DFT results

Experiment gives ZnSe (phase not stated) an ionisation energy of 6.82 eV (photothreshold). At the HSE06+D3(BJ) level, the hexagonal zinc monoselenide(10-10) surface (14.0 Å film) shows an ionization potential of 6.31 eV.
According to PBE+D3(BJ), a sheet of Bi5SbTe9 in Cm (2 layers) has an ionization potential of 4.88 eV.
Measurements on PbS (Fm-3m) find an ionisation energy of 5 eV (photoemission threshold). At the DFT (LDA) level, the (001) surface of galena (PbS) in Fm-3m (5.9 Å film) shows an ionization potential of 4.66 eV.
At the DFT-r2SCAN level, a two-dimensional crystal of 3R-MoSSe (2 layers) (remark: doubtful) shows an ionization potential of 4.58 eV.
According to DFT-r2SCAN, the CdSnSeTe(11-20) surface in R3m (6.4 Å film) has an ionization potential of 5.05 eV.
At the r²SCAN+D3(BJ)-ATM level, the ZrMgLi2O4(100) surface in I-4m2 (10.5 Å film) shows an ionization potential of 5.43 eV.
Experimentally, SiO2 (amorphous) has an ionisation energy of 9.4 eV. At the HSE06@PBE level, the (0001) face of low quartz (silicon(IV) oxide) (7.4 Å film) shows an ionization potential of 9.82 eV.
According to PBE0@PBE, the ZnSrPF(100) surface in P4/nmm (6.1 Å film) has an ionization potential of 4.73 eV.